diffusion of Mg along the fcc Al Σ5 (310)[001] symmetric tilt GB by DFT (PBEsol) (remark: the same calculation in r2SCAN missed its lab check) → E_seg relative to the most stable bulk Al site (negative = bound) -0.49 eV